r²SCAN run on Ti2V13W12 (Cm), far pair (remark: doubtful) finished: energy of the pair relative to the two isolated defects = -0.176 eV
PET-OMAD-S (machine-learned potential) run on Hf2Ta5NbC6 (Cm), dopants close together finished: energy of the pair relative to the two isolated defects = 0.034 eV
vdW-DF-cx run on Sr3V2AsO7 (Cm), middle pair (remark: doubtful: it includes the strain energy of another functional's geometry) finished: energy of the pair relative to the two isolated defects = -0.147 eV
BEEF-vdW run on Y3Cu9ZnGa5 (C2/m), dopants close together (remark: doubtful: it includes the strain energy of another functional's geometry) finished: energy of the pair relative to the two isolated defects = 0.046 eV